Calculated properties

## KB2BiO6 in R-3, no. 148
DFT (PBEsol) results
ΔE_f: -1.89 eV atom⁻¹

## VRuFe2 in P4/mmm
DFT-LDA results
remark: doubtful
ΔE_f: -0.11 eV atom⁻¹

## AlAsS4 in I-4, no. 82
SCAN+rVV10 results
ΔE_f: -0.58 eV atom⁻¹

## Bi4Sb2Se9 in Cm, no. 8
PET-OMat-S+D3(BJ) (machine-learned potential) results
ΔE_f: -0.36 eV atom⁻¹

## FeCoPtMn5 in Pmm2, no. 25
r2SCAN meta-GGA results
remark: doubtful: it includes the strain energy of another functional's geometry
ΔE_f: 0.24 eV atom⁻¹

## TiNb2Si2 in P4/mbm, no. 127
DFT (PBEsol) results
ΔE_f: -0.83 eV atom⁻¹

## Y4SnAsS2 in P2/m, no. 10
PET-OMAD-S (machine-learned potential) results
ΔE_f: -1.65 eV atom⁻¹

## Sr2YFe3O9 in P-3m1, no. 164
r2SCAN meta-GGA results
ΔE_f: -2.42 eV atom⁻¹